Computed values

Within DFT (r2SCAN), Sn6Mn6Sc in P6/mmm, #191 is found to have a theoretical density of 7.41 g/cm3, an energy relative to competing phases of 3 meV/atom and a density of states at the Fermi energy of 0.55 per eV per atom.
LaPtIn2 in Cmcm was studied in DFT (r2SCAN), where its theoretical density equals 9.84 g/cm3, its energy relative to competing phases equals 4 meV/atom, its cohesive energy equals 4.50 eV/atom and its density of states at the Fermi energy equals 0.67 per eV per atom.
Within r2SCAN+rVV10, ZnLu2Se4 in P6_3mc, #186 is found to have a theoretical density of 6.82 g/cm3, an energy relative to competing phases of 29 meV/atom and a cohesive energy of 4.80 eV/atom.
Within DFT (r2SCAN), chalcopyrite zinc germanium phosphide in I-42d, #122 is found to have a theoretical density of 4.17 g/cm3, an energy relative to competing phases of -42 meV/atom and a cohesive energy of 3.32 eV/atom. Measurements on ZnGeP2 (I-42d) find a density of 4.17 g/cm³ (chalcopyrite).
Within DFT (r2SCAN), Ir5Ge3 in R-3m, #166 is found to have a theoretical density of 15.83 g/cm3, an energy relative to competing phases of 118 meV/atom, a cohesive energy of 6.04 eV/atom and a density of states at the Fermi energy of 0.34 per eV per atom.
Np6AlO12 in R-3, #148 was studied in DFT (r2SCAN), where its theoretical density equals 10.15 g/cm3, its energy relative to competing phases equals 93 meV/atom, its cohesive energy equals 6.83 eV/atom and its density of states at the Fermi energy equals 0.23 per eV per atom.
Within DFT (r2SCAN), V2TaC2 in R-3m, #166 is found to have a theoretical density of 9.21 g/cm3, an energy relative to competing phases of 65 meV/atom, a cohesive energy of 7.08 eV/atom and a density of states at the Fermi energy of 0.49 per eV per atom.
Within DFT (r2SCAN), Y3NbO7 in P1 is found to have a theoretical density of 5.44 g/cm3, an energy relative to competing phases of 25 meV/atom and a cohesive energy of 7.14 eV/atom.
thorium monoselenide in I4_1md, #109 was studied in r2SCAN+rVV10, where its theoretical density equals 9.55 g/cm3, its energy relative to competing phases equals 127 meV/atom, its cohesive energy equals 6.15 eV/atom and its density of states at the Fermi energy equals 0.53 per eV per atom. When ThSe (NaCl type, Fm-3m) is measured, the density is 10.16 g/cm³ (X-ray density, X-ray diffraction).
L21 InAu2Y was studied in DFT (r2SCAN), where its theoretical density equals 11.82 g/cm3, its energy relative to competing phases equals -10 meV/atom, its cohesive energy equals 4.12 eV/atom and its density of states at the Fermi energy equals 0.39 per eV per atom.
Within r2SCAN+rVV10, Sr12AgTl11Br24Cl12 in Cm, #8 is found to have a theoretical density of 4.85 g/cm3, an energy relative to competing phases of 63 meV/atom and a cohesive energy of 3.66 eV/atom.
Within DFT (r2SCAN), magnesium thiogallate in C2/c, #15 is found to have a theoretical density of 3.29 g/cm3, an energy relative to competing phases of -17 meV/atom and a cohesive energy of 3.83 eV/atom.